DFT results

When a two-dimensional (2D) nanosheet of ordered Hf0.75Zr0.25Se2 [C2/m, monoclinic] (2-layer) is calculated with r²SCAN+D3(BJ), the valence band maximum below the vacuum level is 5.90 eV. We ran PBE+D3(BJ) on a two-dimensional (2D) nanosheet of HfSSe [Cm, monoclinic] (2-layer) and found that its valence band maximum below the vacuum level is 5.70 eV. When a neutral Te vacancy in a sheet of TiSTe (under +3% of biaxial strain in its plane, 36-atom cell) is calculated with GGA-PBE (remark: doubtful), the valence band maximum below the vacuum level is 5.02 eV. When a BaClBr(100) slab [P4/nmm, tetragonal] (4.9 Å slab) is calculated with GGA-PBE, the valence band maximum below the vacuum level is 7.38 eV.